Calculated properties

| Crystal | Method | Remark | Energy barrier measured from the isolated adsorbed reactants [eV] |
|---|---|---|---|
| the reaction CCH2CH2CCCH2CHC* + O* → CCH2CH2CCCHCHC* + OH* on Ru(0001) | r2SCAN+rVV10//rev-vdW-DF2 | the same calculation in rev-vdW-DF2 missed its lab check | 1.74 |